When a film of BAs(110) [F4̄3m] on Na₄OI₂(001) [I4/mmm] is calculated with r2SCAN+rVV10 with HSE06 band edges, the barrier height for holes going from the film to the substrate is 0.218 eV and the barrier height for electrons going from the substrate to the film is -1.75 eV. We ran r2SCAN+rVV10 with HSE06 band edges on a film of Au(001) on TiO₂(101) (rutile structure) and found that its electron injection barrier is 0.612 eV. Experiment gives Au on TiO2 a Schottky barrier for electrons of 0.95 eV (298 K, 35 nm sputtered Au, in air, barrier raised by adsorbed oxygen, current-voltage). When a ThOS(001) [P4/nmm]/SrTiO₃(100) [Pm3̄m] stack is calculated with r2SCAN+rVV10, the work of separation W_sep is 0.806 J/m2, the shortest interatomic distance across the interface is 2.64 angstrom and the potential step due to the interface dipole is -0.723 eV. We ran r2SCAN+rVV10 with HSE06 band edges on a film of RuAl₂(001) [Fddd] on Al₂O₃(0001) [R3̄c] and found that its barrier height for holes going from the film to the substrate is 4.52 eV and its barrier height for electrons going from the substrate to the film is -3.08 eV. When a DyH₂(110) [Fm3̄m]/Ba₂ZnBi₂(011) [Ibam] stack is calculated with r2SCAN+rVV10, the shortest interatomic distance across the interface is 2.45 angstrom and the potential step due to the interface dipole is -1.31 eV. We ran r2SCAN+rVV10 on a CuScS₂(112̄0) [P3m1]/BN(0001) [P6₃/mmc] stack and found that its work of separation W_sep is 0.320 J/m2, its shortest interatomic distance across the interface is 3.16 angstrom and its potential step due to the interface dipole is 0.545 eV. We ran r2SCAN+rVV10 on a La₂Hf₂O₇(110) [Fd3̄m]/YScO₃(100) [Pnma] stack and found that its work of separation W_sep is 1.17 J/m2, its shortest interatomic distance across the interface is 2.13 angstrom and its potential step due to the interface dipole is -0.118 eV. When a Ta₅B₆(010) [Cmmm]/TbHg(110) [Pm3̄m] stack is calculated with r2SCAN+rVV10, the shortest interatomic distance across the interface is 2.45 angstrom. We ran r2SCAN+rVV10 on 2L-PdPS and found that its out-of-plane interlayer force constant per unit area is 81.6 GPa/nm, its shear stiffness Ks is 14.9 GPa/nm and its interlayer gap measured between outermost atom centers is 2.60 angstrom. When a LaPb₃(111) [Pm3̄m]/CaIn₂P₂(0001) [P6₃/mmc] stack is calculated with r2SCAN+rVV10 (remark: this method failed a lab check: work of separation), the work of separation W_sep is 1.68 J/m2. When Ia-3 Ho2O3(100) on I-4 Cu2ZnSnS4(100) is calculated with r2SCAN+rVV10 with HSE06 band edges (remark: 4f levels left out), the barrier height for holes going from the film to the substrate is -1.71 eV and the barrier height for electrons going from the substrate to the film is 2.50 eV. When Tl(0001) on Sb2O3(100) (valentinite structure) is calculated with r2SCAN+rVV10, the interfacial distance is 3.08 angstrom. We ran r2SCAN+rVV10 with HSE06 band edges on a film of SiO₂(110) [I4̄2d] on CuInS₂(101) [I4̄2d] and found that its barrier height for holes going from the film to the substrate is -3.72 eV and its barrier height for electrons going from the substrate to the film is 2.91 eV. When a RuB₂(001) [Pmmn] contact on BiVO₄(010) [Pbcn] is calculated with r2SCAN+rVV10 with HSE06 band edges (remark: this method failed a lab check: a barrier's change between two metals on one substrate), the electron injection barrier is 1.03 eV and the hole injection barrier is 2.52 eV. We ran r2SCAN+rVV10 on a WSTe/InSe van der Waals heterostructure and found that its interface binding energy is 14.6 meV/Å², its interlayer distance is 3.71 angstrom and its interface dipole barrier is -0.123 eV. We ran HSE06 with spin–orbit coupling on In₀.₄₃₇₅Al₀.₃₇₅Ga₀.₁₈₇₅As₀.₃₇₅Sb₀.₆₂₅/AlAs₁₋ₓSbₓ (x = 0.6875), (001) orientation, at the in-plane lattice constant of InAs₀.₆₈₇₅Sb₀.₃₁₂₅ and found that its barrier height for electrons going from the first layer to the second layer is 0.345 eV, its barrier height for holes going from the first layer to the second layer is 0.136 eV, its calculated band gap Eg of the first layer is 0.680 eV and its calculated band gap Eg of the second layer is 1.16 eV.